tetragonal CaLa$_{2}$S$_{2}$F$_{4}$ (I4/mmm) by DFT (r2SCAN) → shear modulus G 47.8 GPa, Young modulus 123 GPa, Poisson's ratio 0.28, density 4.90 g/cm3, bulk modulus under hydrostatic loading 94.8 GPa, elastic anisotropy index Aᵁ 0.10